rhodium interstitial in amorphous HfAl2O5, charge state q = +1, electron chemical potential at midgap, average over the cells' most stable sites / DD-PBE0 on r²SCAN geometries (remark: not checked against measurements; a learned potential made the glass; the glass settled further in some cells) / solution energy (against a free Rh atom) -2.81 eV
α-aluminum oxide (R-3c, No. 167), Hf–F complex (Hf_Al–F_O), q = 0 / r²SCAN / Bader charge of O (one atom 2.6 Å from the defect's centre) -1.56 e / Bader charge of O (one atom 2.7 Å from the defect's centre) -1.67 e / Bader charge of O (one atom 3.0 Å from the defect's centre) -1.67 e / Bader charge of Al (one atom 3.0 Å from the defect's centre) 2.51 e / Bader charge of O (one atom 3.2 Å from the defect's centre) -1.59 e / Bader charge of O (mean over 2 atoms 3.4 Å from the defect's centre) -1.67 e
Cd1 Mg3 Te4 (P-43m, No. 215), Ga atom occupying a Mg lattice site, ordered alloy / r²SCAN+rVV10 (remark: this charge state isn't settled) / Bader charge of the Ga atom (defect charge +1) 0.77 e / Bader charge of the Ga atom (defect charge -1) 0.26 e
bare Ru(0001), one impact of a neutral 15 eV Ar atom, incident along the normal, on a line that passes 0.77 Å from Ru at the top and 1.30 Å from Ru 2.0 Å below the top, slab at 0 K / r²SCAN molecular dynamics (remark: one trajectory, not a mean) / kinetic energy of the atoms that stay (at the run's end, after 240 fs) 3.19 eV / gain in potential energy (at the run's end, after 240 fs) 3.65 eV / energy carried off by the damping that stands for the surrounding solid (at the run's end, after 240 fs) 1.21 eV
the gas-phase ion-pair formation e⁻ + Ti(NMe2)2(OH) → Ti(NMe2)(OH)⁻ + NMe2⁺ (rearranged) + e⁻ / PBE0-D3(BJ)//ωB97X-D3(BJ) (remark: not checked against measurements) / thermochemical threshold energy at 0 K 9.05 eV
amorphous multicomponent oxide with In, Ga and Zn cations in a mole ratio of 1:3:2, O atom (of a hydroxyl; neighbours Ga at 1.95 Å (which has 4 O), Zn at 2.00 Å (5 O), Zn at 2.22 Å (4 O); H at 1.003 Å; 1.0 Å from the defect) at interstitial H (charge +1; as a hydroxyl; nearest metals Ga at 2.3 Å, Zn at 2.4 Å, Zn at 2.5 Å, Zn at 2.7 Å and Ga at 2.9 Å), broadened by 1 eV, energy scale aligned to the experimental peak of ZnO / LAK with a full core hole on r²SCAN geometries (remark: not checked against measurements; a learned potential made the glass; includes a lasting rearrangement of the glass) / peak cross-section of the O K-edge absorption (1st of 3 peaks) 1.36 Mb / peak cross-section of the O K-edge absorption (2nd of 3 peaks) 1.10 Mb / peak cross-section of the O K-edge absorption (3rd of 3 peaks) 0.55 Mb
RuH2(PF3)(a) → RuH2(a) + PF3(a), RuAl(110), Al/Ru termination / RPBE//rev-vdW-DF2 (remark: this method puts whole depositions too far uphill; a ligand is bound by another atom than usual) / reaction energy (each species adsorbed separately) -0.07 eV
amorphous multicomponent oxide with In, Ga and Zn cations in a mole ratio of 1:1:4, Zn atom (bonded to 4 O; 3.70 Å from the defect) at an O vacancy holding two H (charge +2; as one H on metal and a hydroxyl; the missing O was bonded to 1 In, 1 Ga and 2 Zn; nearest metals Ga at 1.9 Å, Zn at 2.0 Å, In at 2.6 Å, Ga at 3.3 Å and Zn at 3.5 Å) / LAK on r²SCAN geometries (remark: such values missed their lab check; a learned potential made the glass; the structure isn't a minimum in HSE06) / quadrupole coupling C_Q of ⁶⁷Zn 36.7 MHz
hydroxylated (-111) surface of monoclinic HfO2, bearing 2.3 terminal and 2.3 bridging OH groups per square nanometre, reaction O-Hf(OtBu)3* + H2O → O-Hf(OH)(OtBu)2* + tBuOH (co-reactant's ligand exchange; following O-H* + Hf(OtBu)4 → O-Hf(OtBu)3* + tBuOH; the grafted Hf is bonded to two O of the surface), 1.31 nm² surface cell / RPBE//r²SCAN+rVV10 (remark: not checked against measurements) / adsorption energy before reaction (negative if bound) -0.56 eV / reaction energy (from the separated reactants to the separated products) -1.21 eV / reaction energy (from the separated reactants to the adsorbed products, before desorption) -1.08 eV / desorption energy of the gaseous product -0.13 eV
reconstructed a-InGaZnO4 surface with OH, further modified with 5.2 HF per nm², recoil ejection of Zn(OH2) from the surface, outward normal recoil direction for the entire Zn(OH2) unit, held by 2 Zn-O and 2 Zn-F bonds to the surface, Zn 2.09 Å below the uppermost atom, 1.16 nm² slab at 0 K / r²SCAN+rVV10 on r²SCAN geometries (remark: not checked against measurements; a learned potential made the glass) / frozen-atom removal energy (to take neutral Zn(OH2) far away with every atom frozen) 10.41 eV
diffusion of Au along the coincidence interface between Rh(111) and Ti-terminated TiN(111), periodic interface cell with 16:13 surface cells, 13.9° between the lattices, TiN strain -0.4% × -0.4% / RPBE (remark: the same calculation in r2SCAN missed its lab check; an idealized interface; metastable, as the host can rebuild around the defect) / migration barrier of the pair of substitutional Au and a vacancy on Rh sites (along [-101]) 1.70 eV / migration barrier of the pair of substitutional Au and a vacancy on Rh sites (along [1-21]) 1.70 eV
amorphous In-Ga-Zn oxide (In:Ga:Zn = 2:1:3), O atom (neighbours Zn at 1.86 Å (which has 4 O), Ga at 2.01 Å (5 O), Zn at 2.02 Å (4 O), Zn at 2.36 Å (4 O); 2.51 Å from the defect) at interstitial H (charge -1; as H on metal; nearest metals Zn at 1.6 Å, Zn at 1.7 Å, Zn at 2.8 Å, Zn at 2.8 Å and Ga at 3.0 Å) / r²SCAN (remark: such values missed their lab check; a learned potential made the glass; usually not the lowest form at this charge) / quadrupole coupling C_Q of ¹⁷O 3.76 MHz / field-gradient asymmetry η 0.16
nickel monoaluminide (210) surface (Pm-3m, No. 221), asymmetric 15.4 Å slab cleaved across an interlayer gap of 0.64 Å to expose nickel and aluminum faces, positions optimized in the 1×1 cell, aluminum face, Al lying 1.12 Å deeper than the outermost atom / r²SCAN (remark: r2SCAN probably overstates the clean faces' magnetism) / outward displacement from the bulk site 0.10 Å / lateral displacement from the bulk site 0.04 Å / Bader charge 1.60 e / shortest Al-Ni distance 2.421 Å
bilayer of α-In2Se3-type Al2Te3 (fourfold side down) in AbBcA AbBcA stacking, registry given bottom first, anions in caps / optB86b-vdW (remark: not checked against measurements; rough, as the gap is nearly or fully closed; sensitive to the choice of valence shells) / energy relative to AbBcA BcCaB stacking 99.33 meV per unit cell / interlayer spacing between the facing atomic planes 4.187 Å
Si(100)-(2×1), with one H on each dimer atom, etch step (*Si)SiF3 + HF(g) + NH3(g) → *SiH + NH3(g) + SiF4(g) (HF breaking the last Si-Si back bond, with NH3 as the proton's relay; once the site has reacted with 2 HF), 1.18 nm² cell / ωB97M-V//r²SCAN+rVV10 with a CCSD(T) cluster correction (remark: r2SCAN+rVV10 missed its lab check on barriers; a higher saddle may lie on the way) / activation barrier (from the adsorbed state) 0.67 eV
magnesia (Fm-3m, No. 225), Ti–N complex (Ti_Mg–N_O), charge -1, spin 1, about C2 symmetry, nucleus: Ti with 1 N at 2.08 Å and 5 O at 2.19 to 2.20 Å, part of the defect and with the most spin / HSE / net spin on the atom (in its Voronoi cell) 1.656 electrons / net s spin on the atom (in its PAW sphere) 0.010 electrons / net p spin on the atom (in its PAW sphere) 0.011 electrons / net d spin on the atom (in its PAW sphere) 1.560 electrons
thermal ALD cycle [RhCl(PF3)2]2/purge/HCOOH/purge for Rh growth on Rh(111), doses: 10 Pa for 2 s then 100 Pa for 10 s, with 5 s purges / a mean-field microkinetic model on r²SCAN+rVV10//rev-vdW-DF2 (worse than guessing on published processes) (remark: this model missed its lab check; the slab's lower magnetic state isn't used) / highest temperature of the ALD window (scanned from 50 to 400 °C) 300 °C
amorphous multicomponent oxide with In, Ga and Zn cations in a mole ratio of 1:4:1, In atom (with a share of the trapped electrons; neighbours O at 2.22, 2.31, 2.32 and 2.45 Å; nearest metal In at 2.84 Å; 3.53 Å from the defect) at interstitial H (charge -1; as a hydroxyl; nearest metals Zn at 2.7 Å, In at 2.7 Å, In at 3.1 Å, Zn at 3.2 Å and Ga at 3.3 Å) / HSE06 ΔSCF on r²SCAN geometries (remark: not checked against measurements; a learned potential made the glass; metals trap two of the electrons, and in HSE06 such forms are almost never as stable as charge +1; without the cell's charged background, about 0.2 eV higher per unit of positive charge) / core-level In 3d binding-energy shift (relative to its element's mean in the defect-free film) -0.15 eV
substitutional fluorine impurity (F_O) in an amorphous oxide of In and Zn in the atomic ratio 1:1, charge +1, as a fluoride ion, with F bonded to Zn at 2.01 Å, In at 2.12 Å, Zn at 2.22 Å / r²SCAN (remark: a learned potential made the glass) / highest harmonic wavenumber of the defect's atoms, with the host held 409 cm-1 / Bader charge of that F -0.78 e
HfB2 (P6/mmm), Sn on B's site / r²SCAN / Bader charge of Sn -0.58 e / magnetic moment of Sn 0 μB / relaxation volume 19.5 Å³ / shortest Sn-B distance 2.09 Å / shortest Sn-Hf distance 2.65 Å
the reaction CH3CH2OH* → CH2CH2OH* + H* on Mo(110) precovered with 2.3 (EtCp) per nm², 1.75 nm² cell / harmonic transition-state theory on rev-vdW-DF2 (remark: this method missed its lab check on clean surfaces' barriers) / log10 of the forward rate constant in s⁻¹ (200 °C) 3.8 / log10 of the forward rate constant in s⁻¹ (300 °C) 5.1 / log10 of the forward rate constant in s⁻¹ (400 °C) 6.0 / log10 of the backward rate constant in s⁻¹ (300 °C, per site at unit coverages) 4.2 / log10 of the reaction probability per collision from the gas (300 °C, if the layer doesn't block it) -7.0
zinc-blende InAs (F-43m), Co on In's site, charge -1, 3 unpaired electrons, no free-carrier scattering / PBEsol (partly with r²SCAN force constants) + T-matrix and Boltzmann transport (remark: the same calculation in r2SCAN missed its lab check on dopants that give free carriers; the defect's scattering is probably a little low; leaves out scattering by the defect's spin or reorientation; the host's gap nearly or wholly closes in this functional) / lattice thermal conductivity at 300 K (1e17 defects/cm³) 20.8 W/(m K) / lattice thermal conductivity at 300 K (1e18 defects/cm³) 20.7 W/(m K) / lattice thermal conductivity at 300 K (1e19 defects/cm³) 19.9 W/(m K) / lattice thermal conductivity at 300 K (1e20 defects/cm³) 15.6 W/(m K) / lattice thermal conductivity at 300 K (1e21 defects/cm³) 8.14 W/(m K)
wurtzite gallium(III) nitride (P6_3mc, No. 186), S–B complex (S_N–B_Ga), charge +1, atom: S with 1 B at 2.08 Å and 3 Ga at 2.27 to 2.28 Å, part of the defect / r²SCAN ΔSCF (remark: such values missed their lab check, which had only other elements) / core-level S 2p binding-energy shift (relative to S on N's site at charge +1) -0.14 eV / initial-state part of the S 2p shift (relative to S on N's site at charge +1) -0.06 eV / final-state (screening) part of the S 2p shift (relative to S on N's site at charge +1) -0.08 eV
vacant O site near the interface of SiO2 on 4H-SiC (0001) and (000-1), 3.5 Å into the amorphous SiO2 from interface 1, the Si face, (0001), of 4H-SiC against SiO2, total charge 0, reaction: Si-Si + NH3 → Si-NH2 + H-Si / RPBE (remark: one path at one site in one model; the bonds that change differ from those named; more than one step, with one saddle converged; not checked against measurements) / energy of the transition state relative to the neutral site alone and NH3 in the gas 4.00 eV
HZO (Pc, No. 7), vacancy–La complex (V_O–La_Hf), polar orthorhombic phase, Hf and Zr in alternate (001) planes, charge -3, on the O site with 2 Hf at 2.04 to 2.13 Å and 1 Zr at 2.17 Å, atom: Hf with 6 O at 2.07 to 2.30 Å, 2.1 Å from the defect / r²SCAN (remark: the vacancy's electrons may be shared out unevenly) / Bader charge of Hf (ground state) 1.99 e / change in the Bader charge of Hf (from the perfect crystal) -0.67 e
amorphous multicomponent oxide with In, Ga and Zn cations in a mole ratio of 1:2:1, In atom (neighbours O at 2.08, 2.16, 2.21, 2.25 and 2.33 Å; nearest metal Zn at 2.99 Å; 2.83 Å from the defect) at interstitial H (charge +1; as a hydroxyl; nearest metals Ga at 2.5 Å, Zn at 2.5 Å, Zn at 2.6 Å, In at 2.8 Å and Ga at 3.0 Å) / r²SCAN (remark: not checked against measurements; a learned potential made the glass; without the cell's charged background, about 0.2 eV higher per unit of positive charge; with the core hole its sign may differ) / initial-state In 1s binding-energy shift (relative to its element's mean in the defect-free film) 1.11 eV / initial-state In 1s binding-energy shift (relative to the same atom without the defect) 0.53 eV
In2O3 in the amorphous state, In atom (bonded to 6 O; 3.63 Å from the defect) at an O vacancy with one H 2.5 Å away (charge -1; as H on metal; the missing O was bonded to 3 In; the metals nearest to the vacant site are In at 1.7 Å, In at 2.0 Å, In at 2.5 Å, In at 3.3 Å and In at 4.0 Å) / r²SCAN (remark: such values missed their lab check, which had only other elements; a learned potential made the glass; it may ionize in a larger cell; metals trap two of the electrons, and in HSE06 such forms are almost never as stable as charge +1) / quadrupole coupling C_Q of ¹¹⁵In -189 MHz / field-gradient asymmetry η 0.82
reaction Co(acac)3* + H* → Co(acac)2* + Hacac* on Al/Co-terminated CoAl(110), Hacac: acetylacetone (enol), acac: acetylacetonate / harmonic transition-state theory on rev-vdW-DF2 (remark: this method missed its lab check on barriers; the program warned about an electronic state; DFT didn't follow the whole path) / log10 of the backward rate constant in s⁻¹ (300 °C, per site at unit coverages) -6.8
(0001) LaF3, reaction La(acnac)3* → La vacancy + La(acnac)3(g) (acnac = 4-iminopent-2-en-2-olate) at a top La atom (originally bonded to 9 F), 1.33 nm² surface cell / HSE06-D3(BJ)//r²SCAN+rVV10 (remark: not checked against measurements; a state may be metastable; crowded by its periodic images) / desorption energy of the etch product 4.54 eV
BN (P63/mmc), layered hexagonal structure, in shear on (0001) along [1-100], other stresses relaxed / r²SCAN+rVV10 (remark: not checked against measurements) / engineering shear strain at the peak stress 8.8 %
zinc-blende SiGe, Se atom occupying a Si lattice site, an ordered alloy, charge +1, spin 1/2, about Td symmetry, nucleus: Ge with 4 Si at 2.40 Å, 3.78 Å from the atom with the most spin, mean of 12 alike / HSE (remark: the isotropic part lacks core polarization) / principal ⁷³Ge hyperfine value (smallest in size) -6.50 MHz / principal ⁷³Ge hyperfine value (middle in size) -6.79 MHz / principal ⁷³Ge hyperfine value (largest in size) -7.53 MHz
uncovered (111) face of aluminum, Si atom (in SiH2; bonded to 2 H, and to 3 Al of the surface) of the adsorbed product of the step SiH2Cl* → SiH2* + Cl* (earlier: SiH2Cl2 dissociates at its bond to Cl), adsorbed at a surface density of 0.91 × 10¹⁴ per cm² / PBEsol ΔSCF on r²SCAN+rVV10 geometries (remark: its lab check passed, but had no case like this; the product may have lower forms) / core-level Si 2p3/2 binding energy (from the Fermi level, calibrated to one measured line) 99.41 eV